zincblende GaP, Cd–Te defect pair ($\mathrm{Cd_{Ga}}$–$\mathrm{Te_{P}}$), charge 0, atom: Ga with 3 P at 2.33 to 2.34 Å and 1 Te at 2.60 Å, 2.6 Å from the defect by PBEsol ΔSCF on r²SCAN geometries (remark: such values missed their lab check, which had only other elements; one k-point can split like atoms by about 0.3 eV) → Ga 2p core-level shift relative to the perfect crystal 0.20 eV
amorphous In-Ga-Zn oxide (In:Ga:Zn = 1:1:2), Ga atom (neighbours O at 1.85, 1.85 and 1.85 Å; H at 1.62 Å; nearest metal In at 2.98 Å; 1.62 Å from the defect) at an O vacancy holding one H (charge +1; as H on metal; the missing O was bonded to 2 Ga and 1 Zn; nearest metals Ga at 1.7 Å, Zn at 2.1 Å, Ga at 2.4 Å, Zn at 3.5 Å and Zn at 3.6 Å) by LAK ΔSCF on r²SCAN geometries (remark: not checked against measurements; a learned potential made the glass; without the cell's charged background, about 0.2 eV higher per unit of positive charge) → Ga 2p XPS binding energy shift vs. the mean over Ga atoms in the defect-free film 0.47 eV